Simulation summary

| Formula | Symmetry | System | Theory | Remark | Result |
|---|---|---|---|---|---|
| Si(110):F (1 F per top Si) | - | etch step (*Si)(*SiF)SiF2 + HF(g) → (*SiF)SiF3 + *SiH (HF breaking the Si-Si back bond; once the site has reacted with 1 F2), simulation box with 1.25 nm² in-plane area | HSE06-D3(BJ)//r2SCAN+rVV10 with a ωB97M-V cluster correction | r2SCAN+rVV10 missed its lab check on barriers | forward barrier from the adsorbed state 1.34 eV; transition-state energy minus the sum of the isolated reactant energies 1.07 eV; reverse activation energy 3.11 eV |
| adsorbed Mo monomer on N-modified Cu(111) (¼ ML N) | - | - | r2SCAN+rVV10 | the added element's arrangement is assumed | nearest N neighbor distance in the transition-state geometry of the most favorable hop 1.78 Å; h_TS of the easiest hop (zero at the clean surface's outermost atom) 1.36 Å; Bader charge at the saddle point for the most favorable hop 1.39 e; unsigned Hirshfeld spin moment of the adatom in the transition state for the easiest hop 1.56 Bohr magnetons |
| monoclinic HfO2 | P21/c | N on O's site, on the O site with 3 Hf neighbours at a mean 2.08 Å, net spin 0 μB at charge +3 and 1 μB at charge +2, in a metastable form at charge +2 | HISS | one charge is never the lowest (negative U); a lower electronic state was found; such values missed their lab check | vertical emission energy for radiative electron capture at charge state +3 0.32 eV |
| initially bare Ru(0001), after adsorbing 11.9 Cl per nm² | - | reaction Cl(g) → Cl(surface), 0.76 nm² cell | RPBE//r2SCAN+rVV10 | r2SCAN+rVV10 missed its lab check | mean reaction energy between zero coverage and this coverage -2.48 eV |
| the reaction MoOCl2* → MoOCl* + Cl* on Si-terminated hexagonal MoSi2(10-11) | - | - | r2SCAN+rVV10//rev-vdW-DF2 | the same calculation in rev-vdW-DF2 missed its lab check | forward barrier E_a,fwd, referenced to the adsorbed reactant 0.81 eV |
| 3-cation-layer free-standing (0001) slab of hexagonal wurtzite ZnO (P63mc) | - | cell: 2×2, cell area: 36 Å², adsorbates per cell: 2 × (F⁻ on positive face + H⁺ on negative face) | LDA on r2SCAN+rVV10 geometries | not checked against measurements; rough, as the bare film leaves this phase | HF adsorption energy per pair of charges placed on the faces, relative to the clean slab (negative if exothermic) -1.321 eV |
| the reaction SiH2I2* → SiHI2* + H* on Si-terminated IrSi(011) (axes b < a < c) | - | - | rev-vdW-DF2 | not checked against measurements | reaction energy with each species adsorbed separately -1.74 eV |
| RuFCl⁺ + Cl + 2e⁻ channel in electron ionization of gaseous RuFCl2 | - | - | CCSD(T)//ωB97X-D3(BJ) | not checked against measurements | thermochemical onset at 0 K 12.48 eV |
| corundum (Al2O3) | - | O-site N neighboring an O monovacancy, charge -1, atom: O with 4 Al at 1.83 to 2.02 Å, 2.6 Å from the defect | r2SCAN ΔSCF | such values missed their lab check | change in oxygen 1s binding energy from its perfect-crystal value -0.68 eV; initial-state contribution to the O 1s core-level shift relative to the perfect crystal -0.58 eV; final-state term of the O 1s CLS (referenced to the defect-free bulk) -0.10 eV |
| amorphous oxide of In and Zn in the atomic ratio 2:1 | - | In atom (with a share of the trapped electrons; neighbours O at 2.05, 2.18, 2.19 and 2.30 Å; nearest metal In at 2.83 Å; 2.03 Å from the defect) at an O vacancy (charge 0; the missing O was bonded to 3 In; nearest metals In at 1.6 Å, In at 2.0 Å, In at 2.3 Å, In at 3.6 Å and In at 3.6 Å) | r2SCAN ΔSCF | not checked against measurements; a learned potential made the glass; it may ionize in a larger cell | E_B(In 3d) − ⟨E_B(In 3d, defect-free film)⟩ -0.34 eV |
| amorphous HfO2 and amorphous SiO2 between TiN(001) electrodes with 1.7 more O per nm² | - | O atom (bonded to 1 Si at 1.59 Å and 1 Ti at 1.85 Å with an angle of 157°; 2.0 Å into the amorphous SiO2 from the electrode's outer plane) in a stack | PBEsol ΔSCF on r2SCAN geometries | atoms' shifts narrowly missed their lab check; one small model of the interface; the oxide's binding energies are probably too high | O 1s core-level binding energy referenced to E_F and calibrated against one experimental peak 530.58 eV |
| amorphous In-Ga-Zn-O (In:Ga:Zn = 10:1:1) | - | O atom (bonded to 4 In; 2.76 Å from the defect) at an O vacancy holding one H (charge +1; as H on metal; the missing O was bonded to 2 In, 1 Ga and 1 Zn; nearest metals In at 2.1 Å, Zn at 2.2 Å, In at 2.2 Å, Ga at 2.4 Å and In at 3.6 Å) | HSE06 on r2SCAN geometries | such values missed their lab check; a learned potential made the glass | nuclear quadrupole coupling constant C_Q of ¹⁷O 2.80 MHz |